First-principles data

## amorphous InGaZnO4 (cooled at 270 K/ps), 12 O atoms (those within 4 Å of the defect) at an O vacancy (charge +2; the missing O was bonded to 1 In, 1 Ga and 1 Zn; nearest metals In at 2.6 Å, Zn at 2.7 Å, Zn at 2.8 Å, Ga at 2.9 Å and In at 3.1 Å)
DFT (r2SCAN) results
remark: not checked against measurements; a learned potential made the glass; includes a lasting rearrangement of the glass; without the cell's charged background, about 0.2 eV higher per unit of positive charge
average O 1s XPS binding-energy shift (initial-state approximation, referenced to the same atoms without the defect): 0.24 eV

## amorphous 1:3:2 indium-gallium-zinc oxide, 96 O atoms, defect-free, quenched sample 3
DFT (r2SCAN) results
remark: not checked against measurements; a learned potential made the glass
initial-state ⟨ΔE_B⟩ for O 1s (5 sites coordinated by 2 In, 1 Ga and 1 Zn, relative to ⟨E_B⟩ of all O sites): 0.09 eV
O 1s XPS binding energy shift from the all-O average (initial-state approximation, mean of the 10 sites bonded to 1 In and 2 Ga): -0.05 eV
initial-state ⟨ΔE_B⟩ for O 1s (7 sites coordinated by 1 In, 2 Ga and 1 Zn, relative to ⟨E_B⟩ of all O sites): 0.22 eV
initial-state ⟨ΔE_B⟩ for O 1s (11 sites coordinated by 1 In, 1 Ga and 1 Zn, relative to ⟨E_B⟩ of all O sites): -0.21 eV
initial-state ⟨ΔE_B⟩ for O 1s (4 sites coordinated by 1 In, 1 Ga and 2 Zn, relative to ⟨E_B⟩ of all O sites): 0.38 eV

## amorphous Ga2O3, 13 O atoms (those within 4 Å of the defect) at an O vacancy (charge 0; the missing O was bonded to 4 Ga; nearest metals Ga at 1.4 Å, Ga at 2.0 Å, Ga at 2.1 Å, Ga at 2.2 Å and Ga at 3.4 Å)
DFT (r2SCAN) results
remark: not checked against measurements; a learned potential made the glass
average O 1s XPS binding-energy shift (initial-state approximation, referenced to the same atoms without the defect): 0.04 eV

## amorphous 2:1:2 indium-gallium-zinc oxide, 12 O atoms (those within 4 Å of the defect) at an O vacancy (charge 0; the missing O was bonded to 1 In, 1 Ga and 1 Zn; nearest metals Ga at 1.6 Å, Zn at 1.6 Å, In at 2.0 Å, In at 3.5 Å and Ga at 3.6 Å)
DFT (r2SCAN) results
remark: not checked against measurements; a learned potential made the glass
average O 1s XPS binding-energy shift (initial-state approximation, referenced to the same atoms without the defect): 0.04 eV

## amorphous 1:3:6 indium-gallium-zinc oxide, 10 non-hydroxyl O atoms (those within 4 Å of the defect) at interstitial H (charge -1; as a hydroxyl; nearest metals Zn at 2.4 Å, Zn at 2.7 Å, In at 2.7 Å, In at 2.7 Å and In at 2.8 Å)
DFT (r2SCAN) results
remark: not checked against measurements; a learned potential made the glass; metals trap two of the electrons, and in HSE06 such forms are almost never as stable as charge +1; includes a lasting rearrangement of the glass; without the cell's charged background, about 0.2 eV higher per unit of positive charge
average O 1s XPS binding-energy shift (initial-state approximation, referenced to the same atoms without the defect): -0.17 eV

## amorphous 1:1:2 indium-gallium-zinc oxide, 11 O atoms (those within 4 Å of the defect) at an O vacancy holding one H (charge -1; as H on metal; the missing O was bonded to 2 Ga and 1 Zn; nearest metals Ga at 1.6 Å, Zn at 2.0 Å, In at 3.0 Å, Zn at 3.2 Å and Zn at 3.4 Å)
DFT (r2SCAN) results
remark: not checked against measurements; a learned potential made the glass; it may ionize in a larger cell; metals trap two of the electrons, and in HSE06 such forms are almost never as stable as charge +1; includes a lasting rearrangement of the glass; without the cell's charged background, about 0.2 eV higher per unit of positive charge
average O 1s XPS binding-energy shift (initial-state approximation, referenced to the same atoms without the defect): -0.03 eV